Calculated properties

MACE-MPA-0 (machine-learned potential) gives a Ga-for-Si substitution in tetragonal tungsten disilicide (I4/mmm, no. 139) (1 of 18 replaced) an energy of substitution of 0.90 eV.
DFT (r2SCAN) gives a Sb-for-Sn substitution in ordered Si0.5Ge0.375Sn0.125 (P1, no. 1) (1 of 4 replaced) an energy of substitution of 0.63 eV.
DFT-PBE predicts that Bi substituting for Sn in SnSi5C6 (Cm) (1 in 4) has an energy of substitution of 2.83 eV.
MACE-MPA-0+D3(BJ) (machine-learned potential) gives a Br-for-Se substitution in SiSeS (Pban, no. 50) (1 of 16 replaced) an energy of substitution of 0.15 eV.
DFT (LDA) gives Cd substituting for Ga in GaSc3N4 (Pmm2) (1 in 4) (remark: doubtful: it includes the strain energy of another functional's geometry) an energy of substitution of 2.21 eV.
DFT-PBE gives Ge substituting for Al (site 1 of 2) in ScAlN2 (Cm) (1 in 9) an energy of substitution of 3.54 eV.
r2SCAN+D3(BJ)-ATM gives a C-for-P substitution in ordered NbAs0.75P0.25 (Cm, no. 8) (1 of 6 replaced) (remark: doubtful: it includes the strain energy of another functional's geometry) an energy of substitution of 2.79 eV.
DFT-PBEsol predicts that a C-for-N substitution (site 1 of 3) in ordered Ta0.2Nb0.8N (P-6m2, no. 187) (1 of 20 replaced) has an energy of substitution of 1.92 eV.
DFT (LDA) gives Se substituting for P in GaP (I-4m2) (under +2.4% of biaxial strain in the (001) plane, 1 in 16) an energy of substitution of 0.45 eV.
DFT-PBEsol predicts that a Cd-for-In substitution in SnIn2Ag3 (P4/mmm, no. 123) (1 of 8 replaced) (remark: doubtful) has an energy of substitution of -0.18 eV.
SevenNet-l3i5 (machine-learned potential) gives an Ag-for-Mg substitution (site 1 of 7) in GaMg14Ba (Amm2, no. 38) (1 of 28 replaced) an energy of substitution of -0.32 eV.
DFT-PBEsol predicts that As substituting for Ge (site 3 of 6) in Ge6Si (C2/m) (1 in 36) (remark: doubtful: it includes the strain energy of another functional's geometry) has an energy of substitution of 0.51 eV.
LDA+SOC gives a P-for-Ge substitution (site 1 of 3) in ordered Sn0.5Ge0.5 (P3m1, no. 156) (1 of 12 replaced) (remark: doubtful: it includes the strain energy of another functional's geometry) an energy of substitution of 0.32 eV.
DFT (LDA) predicts that a Sn-for-Y substitution in Y2AuAgO4 (P-6m2, no. 187) (1 of 8 replaced) (remark: doubtful: it includes the strain energy of another functional's geometry) has an energy of substitution of 6.51 eV.
DFT-PBE gives N substituting for O in MgZnO2 (P-4m2) (1 in 16) (remark: doubtful) an energy of substitution of 5.26 eV.
PET-OMAD-S (machine-learned potential) predicts that a Si-for-P substitution (next to 3 Ga and 1 In) in CuPt-type In0.5Ga0.5P (+1.5% (0001) biaxial strain ({111} of the parent cubic lattice), 1 out of 14 replaced) has an energy of substitution of 1.21 eV.
r2SCAN+D4 predicts that P substituting for Se in BiSb3SeTe5 (R3m) (1 in 4) (remark: doubtful: it includes the strain energy of another functional's geometry) has an energy of substitution of 1.25 eV.
DFT-PBE predicts that S substituting for N in Zr4C3N (R-3m) (1 in 4) has an energy of substitution of 1.36 eV.
DFT-PBE gives Se substituting for Bi in Al5Sb4Bi (I-4m2) (1 in 5) (remark: doubtful) an energy of substitution of -0.61 eV.
DFT-PBEsol predicts that a Cd-for-Ga substitution (site 1 of 2) in Ga2InScO6 (R3, no. 146) (1 of 8 replaced) has an energy of substitution of 4.20 eV.
DFT-PBE predicts that a Zn-for-Co substitution (next to 6 Co, 1 Ge and 6 Si) in ordered CoGe0.25Si0.75 (R3, no. 146) (1 of 16 replaced) (remark: doubtful: it includes the strain energy of another functional's geometry) has an energy of substitution of 2.29 eV.
DFT-PBE gives a Sn-for-vanadium substitution in InVB2O6 (R-3, no. 148) (1 of 4 replaced) an energy of substitution of 2.60 eV.
PET-OMat-S (machine-learned potential) gives a Zn-for-Sn substitution in SnHgMn2 (Pmmm, no. 47) (1 of 8 replaced) an energy of substitution of -0.30 eV.
DFT-PBE predicts that an In-for-Sn substitution in NaCl-type tin selenide (1 of 16 replaced) has an energy of substitution of 0.14 eV.